| compound | system | method | remark | result |
|---|---|---|---|---|
| charge-compensated Ba-doped tetragonal HfO₂ (P42/nmc) with Ba on 6.25% of cation sites and vacancies on 3.12% of O sites | polar-phase (111) in-plane lattice, ε∥ = 0%, this phase in its lowest-energy epitaxial orientation, single quasirandom Hf₃₀Ba₂O₆₂ supercell | r2SCAN+rVV10 | the tetragonal cell is distorted, and is tetragonal only on average | effective coordination number (ECN) of Ba 7.4; mean bond length at Ba sites 2.613 angstrom; effective coordination number (ECN) of Hf 6.6; mean bond length at Hf sites 2.135 angstrom; effective coordination number (ECN) of O 3.3; mean bond length at O sites 2.140 angstrom |
| Sr₅Ti₄O₁₃ in the Ruddlesden-Popper structure with 2 substitutional Ba on the Sr sublattice per 2-formula-unit cell | lowest in energy of the arrangements tried, relaxed to σij = 0, Cm space group | r2SCAN+rVV10 | not checked against measurements | ECN of Ba 11.9; largest deviation of Ba from its ideal lattice site 0.02 angstrom; average distance from Ti to its bonded neighbors 1.959 angstrom; minimum bond length around Ti 1.920 angstrom; ECN of Ti 5.9; largest deviation of Ti from its ideal lattice site 0.13 angstrom |